Simulation summary

crystal  symmetry  theory  remark  result
cubic Y6MgIn  Pm-3, cubic  DFT-r2SCAN  -  mean atomic volume 29.8 Å³/atom
orthorhombic Y6Cu5Au  Cmmm, orthorhombic  DFT-r2SCAN  -  DOS(EF) (with SOC) 0.55 per eV per atom
tetragonal Mg4AuIn3  P4/mmm, tetragonal  DFT-r2SCAN  -  unscreened free-electron (Drude) plasma energy 8.59 eV; minimum unscreened plasma energy over polarizations 7.66 eV; lowest bulk plasmon energy 11.13 eV; plasmonic quality factor −ε1/ε2 at 633 nm 1.7; solar absorptivity of the opaque material 14 %; luminous transmittance of a 10 nm thick film 21 %
orthorhombic Dy3Ru2Ge3  Cmcm, orthorhombic  DFT-r2SCAN  4f levels left out  calculated band gap 0.00 eV
orthorhombic TlAtCl4  Fddd, orthorhombic  r²SCAN+rVV10  -  E_form -0.76 eV atom⁻¹
monoclinic Cs3GeTe3  C2/c, monoclinic  r²SCAN+rVV10  -  electron DOS effective mass 1.2 m0; effective density of states in the conduction band at 300 K 3.1e+19 per cm³; splitting between the lowest and second-lowest conduction bands 0.00 eV; mh* 3.8 m0; hole density-of-states effective mass 5.9 m0; 300 K effective density of valence-band states NV 3.6e+20 per cm³
trigonal PbV2Cl6  P-31m, trigonal  r²SCAN+U+rVV10  -  average Bader volume per Pb atom 24.2 Å³; average Bader volume per V atom 11.3 Å³; average Bader volume per Cl atom 29.0 Å³
Ti4Ge(PO4)6  R3  r²SCAN+U  -  first-neighbor distance r(P–O) 1.52 Å; first-neighbor distance r(Ti–O) 1.82 Å; first-neighbor distance r(Ge–O) 2.01 Å